DFT results

crystal, system, theory, remark, computed mean energy of the majority-spin Re d level in the gap (above the valence band edge) [eV], computed bottom of the majority-spin Re d level in the gap (above the valence band edge) [eV], computed top of the majority-spin Re d level in the gap (above the valence band edge) [eV], filling of the majority-spin Re d level in the gap [%], share on Re of the majority-spin Re d level in the gap [%]
"WSe2 (2H polytype, P63/mmc) containing 5.0×10²⁰ Re atoms per cm³ on 3.12% of its W lattice sites", "bulk layered crystal, periodic neutral dopants, undoped r2SCAN+rVV10 lattice, site symmetry mm2, no SOC", TASK on r²SCAN+rVV10 geometries, "not checked against measurements; another form is close in energy, and other methods may prefer it", 0.93, 0.86, 0.99, 100, 33